DFT results

[DFT (r2SCAN)] intermetallic AgAuZnAl (F-43m, No. 216): mean Bader charge (Ag) = -0.49 e, mean Bader charge (Au) = -1.56 e, mean Bader charge (Zn) = 0.47 e, mean Bader charge (Al) = 1.59 e
[DFT (r2SCAN)] BaMgSn (Pnma): mean Bader charge (Ba) = 1.17 e, mean Bader charge (Mg) = 1.33 e, mean Bader charge (Sn) = -2.50 e
[DFT (r2SCAN)] intermetallic SrCaSn (P4/nmm, No. 129): mean Bader charge (Sr) = 1.34 e, mean Bader charge (Ca) = 1.28 e, mean Bader charge (Sn) = -2.62 e
[DFT (r2SCAN)] Y₈AuSe₄S₃ (R-3m, No. 166): mean Bader charge (Y) = 1.74 e, mean Bader charge (Au) = -2.41 e, mean Bader charge (Se) = -1.57 e, mean Bader charge (S) = -1.74 e
[DFT (r2SCAN)] RhAs₂ (rhodium diarsenide) (P2₁/c, No. 14): mean Bader charge (Rh) = -0.12 e, mean Bader charge (As) = 0.06 e
[DFT (r2SCAN)] CaMg12 (I4/mmm): mean Bader charge (Ca) = 1.33 e, mean Bader charge (Mg) = 0.54 e
[r2SCAN+rVV10] PuBr₂Cl₄ (C2/m, No. 12): mean Bader charge (Pu) = 2.21 e, mean Bader charge (Br) = 0.00 e, mean Bader charge (Cl) = -0.55 e
[DFT (r2SCAN)] yttrium cobalt silicide Y₃Co₂Si₃ (Cmcm, No. 63): mean Bader charge (Y) = 1.60 e, mean Bader charge (Co) = -0.70 e, mean Bader charge (Si) = -1.14 e
[DFT (r2SCAN)] rubidium potassium fluoride Rb₄K₃F₈ (C2/m, No. 12): mean Bader charge (Rb) = 0.89 e, mean Bader charge (K) = 0.89 e, mean Bader charge (F) = -0.78 e
[r2SCAN+rVV10] Y₆BiAs₃Se₂ (C2/m, No. 12): mean Bader charge (Y) = 1.77 e, mean Bader charge (Bi) = -1.69 e, mean Bader charge (As) = -1.95 e, mean Bader charge (Se) = -1.53 e
[DFT (r2SCAN)] BiGaF6 (R-3): mean Bader charge (Bi) = 2.33 e, mean Bader charge (Ga) = 2.22 e, mean Bader charge (F) = -0.76 e
[DFT (r2SCAN)] iron tantalum sulfide FeTa₃S₆ (P6₃22, No. 182): mean Bader charge (Fe) = 1.09 e, mean Bader charge (Ta) = 1.71 e, mean Bader charge (S) = -1.04 e
[DFT (r2SCAN)] intermetallic Y₅AgGa₂ (I4/mcm, No. 140): mean Bader charge (Y) = 1.35 e, mean Bader charge (Ag) = -2.60 e, mean Bader charge (Ga) = -2.08 e
[DFT (r2SCAN)] Ni₂W(CN)₈ (I4/mcm, No. 140): mean Bader charge (Ni) = 1.16 e, mean Bader charge (W) = 2.11 e, mean Bader charge (C) = 0.84 e, mean Bader charge (N) = -1.39 e
[DFT (r2SCAN)] Rb₂SbO(OH)₅ (P-1, No. 2): mean Bader charge (Rb) = 0.87 e, mean Bader charge (Sb) = 3.05 e, mean Bader charge (O) = -1.30 e, mean Bader charge (H) = 0.60 e
[DFT (r2SCAN)] GdYO₂(OH)₂ (Pm, No. 6): mean Bader charge (Gd) = 2.16 e, mean Bader charge (Y) = 2.24 e, mean Bader charge (O) = -1.38 e, mean Bader charge (H) = 0.55 e
[DFT (r2SCAN)] ordered CaGa₁.₅Al₀.₅ (Cm, No. 8): mean Bader charge (Ca) = 1.32 e, mean Bader charge (Ga) = -1.06 e, mean Bader charge (Al) = 0.53 e
[r2SCAN+rVV10] yttrium magnesium telluride Y₆MgTe₈ (Fm-3m, No. 225): mean Bader charge (Y) = 1.71 e, mean Bader charge (Mg) = 1.64 e, mean Bader charge (Te) = -1.49 e
[DFT (r2SCAN)] hafnium copper indium carbide Hf₄CuInC₂ (P-6m2, No. 187): mean Bader charge (Hf) = 1.66 e, mean Bader charge (Cu) = -1.23 e, mean Bader charge (In) = -0.94 e, mean Bader charge (C) = -2.24 e
[DFT (r2SCAN)] intermetallic HfTi₂Rh₃ (P4/mmm, No. 123): mean Bader charge (Hf) = 1.45 e, mean Bader charge (Ti) = 1.48 e, mean Bader charge (Rh) = -1.47 e
[DFT (r2SCAN)] Y2CuSi2 (C2/m): mean Bader charge (Y) = 1.55 e, mean Bader charge (Cu) = -0.53 e, mean Bader charge (Si) = -1.28 e
[DFT (r2SCAN)] Ca3B2N4 (Pnnm): mean Bader charge (Ca) = 1.54 e, mean Bader charge (B) = 2.13 e, mean Bader charge (N) = -2.22 e
[r2SCAN+rVV10] KCaAlTe3 (Cmcm): mean Bader charge (K) = 0.82 e, mean Bader charge (Ca) = 1.46 e, mean Bader charge (Al) = 1.94 e, mean Bader charge (Te) = -1.41 e
[DFT (r2SCAN)] SrCu2P4 (Fddd): mean Bader charge (Sr) = 1.49 e, mean Bader charge (Cu) = 0.22 e, mean Bader charge (P) = -0.48 e
[DFT (r2SCAN)] Ca₄GeP (P4/mmm, No. 123): mean Bader charge (Ca) = 1.32 e, mean Bader charge (Ge) = -2.85 e, mean Bader charge (P) = -2.41 e
[DFT (r2SCAN)] intermetallic MgPdIn₄ (Cmcm, No. 63): mean Bader charge (Mg) = 1.49 e, mean Bader charge (Pd) = -1.35 e, mean Bader charge (In) = -0.04 e
[DFT (r2SCAN)] CuTaF6 (R-3): mean Bader charge (Cu) = 0.97 e, mean Bader charge (Ta) = 3.23 e, mean Bader charge (F) = -0.70 e
[r2SCAN+rVV10] thallium lanthanum neodymium selenide Tl₃La₂NdSe₆ (C2/m, No. 12): mean Bader charge (Tl) = 0.56 e, mean Bader charge (La) = 1.83 e, mean Bader charge (Nd) = 1.86 e, mean Bader charge (Se) = -1.20 e
[r2SCAN+U] ordered Ba₀.₅Sr₀.₅MoO₃ (I4/mmm, No. 139): mean Bader charge (Ba) = 1.57 e, mean Bader charge (Sr) = 1.65 e, mean Bader charge (Mo) = 2.31 e, mean Bader charge (O) = -1.31 e
[DFT (r2SCAN)] rubidium sodium rhodium fluoride Rb₂NaRhF₆ (Fm-3m, No. 225): mean Bader charge (Rb) = 0.91 e, mean Bader charge (Na) = 0.91 e, mean Bader charge (Rh) = 1.65 e, mean Bader charge (F) = -0.73 e
[r2SCAN+rVV10] rubidium lead tantalum sulfide RbPbTaS₄ (P2₁/m, No. 11): mean Bader charge (Rb) = 0.84 e, mean Bader charge (Pb) = 1.15 e, mean Bader charge (Ta) = 2.04 e, mean Bader charge (S) = -1.01 e
[DFT (r2SCAN)] Ba3Ag3In2 (Cmcm): mean Bader charge (Ba) = 1.14 e, mean Bader charge (Ag) = -0.87 e, mean Bader charge (In) = -0.39 e